Computed values

Formula	Space group	Functional	Shear modulus [GPa]	Young's modulus [GPa]
MoCrO4	Cmmm, orthorhombic	r2SCAN	124	318
Ir7CdMg8F48	R-3, rhombohedral	r2SCAN	24	57
AlMg	P4/mmm, tetragonal	r2SCAN	37	92
TiHoGe	P4/nmm, tetragonal	r2SCAN	61	151